Computed values

With hybrid DFT (HSE06), we obtain for a defect pair of gallium on a lattice site and gold on a lattice site in silicon-I (charge +1, spin 1/2, about Cs symmetry, nucleus: Si with 3 Si at 2.34 to 2.36 Å and 1 Au at 2.42 Å, with the most spin) (remark: the isotropic part lacks core polarization) a ²⁹Si principal hyperfine coupling constant (smallest in magnitude) of -36.3 MHz, a ²⁹Si principal hyperfine coupling constant (intermediate in magnitude) of -37.3 MHz and a ²⁹Si principal hyperfine coupling constant of largest magnitude of -125 MHz.
With hybrid DFT (HSE06), we obtain for a defect pair of oxygen in an interstitial position and a substitutional phosphorus impurity at the carbon site in 4H-silicon carbide (#186) (4H polytype, charge 0, spin 1/2, on the quasi-cubic site of C, about C1 symmetry, nucleus: Si with 4 C at 1.88 to 1.90 Å, 2.69 Å from the atom with the most spin) (remark: this charge is never the stable one; probably depends on the cell's size; sensitive to the k-mesh; rough, as it's sensitive to the k-mesh; the isotropic part lacks core polarization) a ²⁹Si principal hyperfine coupling constant (smallest in magnitude) of -27.3 MHz, a ²⁹Si principal hyperfine coupling constant (intermediate in magnitude) of -27.6 MHz and a ²⁹Si principal hyperfine coupling constant of largest magnitude of -31.9 MHz.